Simulation summary

methylated amorphous SiO2 as a model for SiOCH, with 2.8 Si–CH3 nm⁻² and 1.4 OH nm⁻², H2 adsorbed on a full inhibitor layer of HCOOH (bound by HCOOH + OH* → CHO2* + H2O; 1.4 per nm²), 1.45 nm² periodic slab model | ωB97M-V//r2SCAN+rVV10 (remark: r2SCAN+rVV10 missed its lab check on layers' densities and losses; one patch of a glass that a learned potential made; the slab may have a lower form) | molecular E_ads, negative for exothermic adsorption: -0.10 eV
amorphous Si3N4 with 4.3 NH2 and 4.3 NH per nm², MoO2Cl2 adsorbed on a full inhibitor layer of CF3COOH (bound by CF3COOH + NH2* → C2O2F3* + NH3; 3.4 per nm²), less one molecule per cell,, 1.16 nm² cell | r2SCAN+rVV10 (remark: not checked against measurements; one patch of a glass that a learned potential made; the slab has a lower form) | molecular E_ads, negative for exothermic adsorption: -0.98 eV
Ru(0001) (clean surface), MoCl5 adsorbed on a full inhibitor layer of butanethiol (bound by BuSH → C4H9S* + ½ H2; 5.7 per nm²), less one molecule per cell,, 1.57 nm² periodic slab model | rev-vdW-DF2//r2SCAN+rVV10 (remark: not checked against measurements; it binds more strongly between the inhibitors; the adsorbed precursor is ionized, so this holds only at about one per cell) | molecular E_ads, negative for exothermic adsorption: -1.66 eV
W(110) (clean surface), MoF6 adsorbed on a full inhibitor layer of trimethoxy(propyl)silane (bound by Si(nPr)(OMe)3 → SiC5H13O2* + CH2O* + ½ H2; 2.0 per nm²), 1.48 nm² periodic slab model | optB88-vdW//r2SCAN+rVV10 (remark: not checked against measurements; the adsorbed precursor is ionized, so this holds only at about one per cell) | molecular E_ads, negative for exothermic adsorption: -2.21 eV